{"compound": "Ba2Pt6GaSb", "space_group": "C2/m", "method": "DFT (r2SCAN)", "unscreened free-carrier plasma energy ħω_p [eV]": 3.30, "lowest of the three principal unscreened plasma energies [eV]": 2.14, "energy of the lowest plasmon mode [eV]": 11.09, "absorptance averaged over the solar spectrum in the opaque limit [%]": 45, "fraction of daylight transmitted by a 10-nm-thick film [%]": 24, "width of the hyperbolic region [eV]": 0.00}
{"compound": "CaMgIr2Ga2", "space_group": "P-3m1", "method": "DFT (r2SCAN)", "unscreened free-carrier plasma energy ħω_p [eV]": 4.52, "lowest of the three principal unscreened plasma energies [eV]": 2.36, "energy of the lowest plasmon mode [eV]": 15.13, "−Re(ε)/Im(ε) at a wavelength of 633 nm": 0.47, "absorptance averaged over the solar spectrum in the opaque limit [%]": 41, "fraction of daylight transmitted by a 10-nm-thick film [%]": 28}
{"compound": "Cr2 Se2 Te1", "space_group": "Immm", "method": "DFT (r2SCAN)", "unscreened free-carrier plasma energy ħω_p [eV]": 1.42, "lowest of the three principal unscreened plasma energies [eV]": 1.07, "energy of the lowest plasmon mode [eV]": 18.42, "absorptance averaged over the solar spectrum in the opaque limit [%]": 59, "fraction of daylight transmitted by a 10-nm-thick film [%]": 39, "width of the hyperbolic region [eV]": 0.00}
{"compound": "Sc₃Ni₂Si₄ (scandium nickel silicide)", "space_group": "C2/m", "method": "DFT (r2SCAN)", "unscreened free-carrier plasma energy ħω_p [eV]": 3.10, "lowest of the three principal unscreened plasma energies [eV]": 2.19, "energy of the lowest plasmon mode [eV]": 17.12, "absorptance averaged over the solar spectrum in the opaque limit [%]": 48, "fraction of daylight transmitted by a 10-nm-thick film [%]": 26, "width of the hyperbolic region [eV]": 0.00}
{"compound": "K₂FeIrO₆ (potassium iron iridium oxide)", "space_group": "Fm3̄m", "method": "r2SCAN+U", "unscreened free-carrier plasma energy ħω_p [eV]": 1.80, "energy of the lowest plasmon mode [eV]": 0.58, "width of the transparent region above the plasmon frequency [eV]": 0.00, "absorptance averaged over the solar spectrum in the opaque limit [%]": 66, "fraction of daylight transmitted by a 10-nm-thick film [%]": 46, "average imaginary part of the interband relative permittivity (800–2500 nm)": 9.4}
{"compound": "MgZr₃Pd₁₂ intermetallic", "space_group": "P4/mmm", "method": "DFT (r2SCAN)", "unscreened free-carrier plasma energy ħω_p [eV]": 3.46, "lowest of the three principal unscreened plasma energies [eV]": 2.70, "energy of the lowest plasmon mode [eV]": 9.09, "absorptance averaged over the solar spectrum in the opaque limit [%]": 44, "fraction of daylight transmitted by a 10-nm-thick film [%]": 9, "width of the hyperbolic region [eV]": 0.00}
{"compound": "CaAl3Ge", "space_group": "I4mm", "method": "DFT (r2SCAN)", "unscreened free-carrier plasma energy ħω_p [eV]": 5.44, "lowest of the three principal unscreened plasma energies [eV]": 4.48, "energy of the lowest plasmon mode [eV]": 14.00, "absorptance averaged over the solar spectrum in the opaque limit [%]": 40, "fraction of daylight transmitted by a 10-nm-thick film [%]": 17, "width of the hyperbolic region [eV]": 0.00}
{"compound": "As4 La8 P1 S3", "space_group": "R3̄m", "method": "r2SCAN+rVV10", "unscreened free-carrier plasma energy ħω_p [eV]": 3.87, "energy of the lowest plasmon mode [eV]": 1.30, "width of the transparent region above the plasmon frequency [eV]": 0.40, "absorptance averaged over the solar spectrum in the opaque limit [%]": 62, "fraction of daylight transmitted by a 10-nm-thick film [%]": 56, "width of the hyperbolic region [eV]": 0.00}
{"compound": "NiIr₂Zn₅ intermetallic", "space_group": "I4/mmm", "method": "DFT (r2SCAN)", "unscreened free-carrier plasma energy ħω_p [eV]": 4.42, "lowest of the three principal unscreened plasma energies [eV]": 3.72, "energy of the lowest plasmon mode [eV]": 14.85, "−Re(ε)/Im(ε) at a wavelength of 633 nm": 0.45, "absorptance averaged over the solar spectrum in the opaque limit [%]": 36, "fraction of daylight transmitted by a 10-nm-thick film [%]": 29}
{"compound": "La3Pd7Cu2", "space_group": "R-3m", "method": "DFT (r2SCAN)", "unscreened free-carrier plasma energy ħω_p [eV]": 2.88, "lowest of the three principal unscreened plasma energies [eV]": 2.51, "energy of the lowest plasmon mode [eV]": 9.24, "−Re(ε)/Im(ε) at a wavelength of 633 nm": 0.04, "absorptance averaged over the solar spectrum in the opaque limit [%]": 42, "fraction of daylight transmitted by a 10-nm-thick film [%]": 22}
{"compound": "Mg₈PdGa₂ intermetallic", "space_group": "C2/m", "method": "DFT (r2SCAN)", "unscreened free-carrier plasma energy ħω_p [eV]": 5.10, "lowest of the three principal unscreened plasma energies [eV]": 4.57, "energy of the lowest plasmon mode [eV]": 12.24, "−Re(ε)/Im(ε) at a wavelength of 633 nm": 0.64, "absorptance averaged over the solar spectrum in the opaque limit [%]": 27, "fraction of daylight transmitted by a 10-nm-thick film [%]": 14}
{"compound": "BaCaIn₂Sn₂ intermetallic", "space_group": "P3̄m1", "method": "DFT (r2SCAN)", "unscreened free-carrier plasma energy ħω_p [eV]": 3.27, "lowest of the three principal unscreened plasma energies [eV]": 3.13, "energy of the lowest plasmon mode [eV]": 10.98, "absorptance averaged over the solar spectrum in the opaque limit [%]": 54, "fraction of daylight transmitted by a 10-nm-thick film [%]": 27, "width of the hyperbolic region [eV]": 0.00}